- Sr₂IrPt₃Ge₄ in C222, La on the Sr site (La_Sr), site fraction 1/6: HSE03 density of states within about 0.4 eV of the Fermi level 0.358 states/eV per atom
- Ca₃Au₂Zn₂Sb₄ in P-3m1: HSE03 density of states within about 0.4 eV of the Fermi level 0.079 states/eV per atom
- MgCu2In in P63/mmc, Au substituting for Cu, 1 in 12: SG4 density of states within about 0.4 eV of the Fermi level 0.283 states/eV per atom
- WTiMo2S8 in Pmm2, Sc substituting for Mo (site 2 of 2), 1 in 4: HSE06+D3(BJ) density of states within about 0.4 eV of the Fermi level 0.162 states/eV per atom
- ordered In₀.₅Al₀.₅As₀.₅Sb₀.₅ in Pmmn, neutral In-on-As antisite defect (In_As), 32-atom supercell: HSE12s density of states within about 0.4 eV of the Fermi level 0.326 states/eV per atom
- Ti2Nb6GaB7 in Fmm2, middle pair: DFT-PBEsol density of states within about 0.4 eV of the Fermi level 0.311 states/eV per atom, interaction energy of the pair (negative for attraction) -0.262 eV
- fluorite-type PtAl2 in Fm-3m, Bi substituting for Al, 1 in 16: DFT-r2SCAN density of states within about 0.4 eV of the Fermi level 0.370 states/eV per atom
- BaIrRhCu in R3m, In substituting for Ir, 1 in 8: DFT-PBEsol density of states within about 0.4 eV of the Fermi level 0.822 states/eV per atom, spin polarisation near the Fermi level -3.02 %, largest spin moment on one atom 0.167 μB
- Zr₄CuN₂ in P2₁/m: DFT-HSE06 density of states within about 0.4 eV of the Fermi level 0.341 states/eV per atom
- ordered Ta₀.₅Nb₀.₅WSe₄ in P3m1, neutral missing Se atom (v_Se) (site 2 of 8), 36-atom supercell: rev-vdW-DF2 density of states within about 0.4 eV of the Fermi level 0.408 states/eV per atom
- D019 WCo3 in P63/mmc, As substituting for W, 1 in 6: DFT-PBEsol density of states within about 0.4 eV of the Fermi level 0.933 states/eV per atom, spin polarisation near the Fermi level -2.14 %, net spin moment of the cell 3.241 μB, largest spin moment on one atom 0.219 μB
- LuPdAl in P31m, Ag substituting for Pd (6-fold site), 1 in 9: DFT-HSE06 density of states within about 0.4 eV of the Fermi level 0.492 states/eV per atom
- Mg₃Y₃IrZn₂ in P31m, neutral interstitial C (Cᵢ), 27-atom supercell: r²SCAN+SOC density of states within about 0.4 eV of the Fermi level 0.749 states/eV per atom
- Ti2Ru2NiAl in P3m1, neutral Ru vacancy (next to 2 Al, 3 Ni, 3 Ru and 6 Ti), 36-atom cell: DFT-HSE06 density of states within about 0.4 eV of the Fermi level 0.560 states/eV per atom
- Hf₂CoNi₃Si₄ in P-4m2, Bi on the Si site (Bi_Si) (next to 2 Co, 2 Ni and 1 Si), 25% Bi-doped: DFT-r2SCAN density of states within about 0.4 eV of the Fermi level 0.489 states/eV per atom, spin polarisation near the Fermi level -5.83 %, net spin moment of the cell 1.164 μB, largest spin moment on one atom 1.090 μB
- Bi₃SeS₃ in P2₁/m, N on the Se site (N_Se), site fraction 1/4: DFT-r2SCAN density of states within about 0.4 eV of the Fermi level 0.160 states/eV per atom